Simulation summary

formula & space group & functional & calculated E$_{g}$ (mBJ) [eV] \\
\hline
cubic TaBa$_{2}$TlO$_{6}$ & Fm-3m, #225 & mBJ & 3.59 \\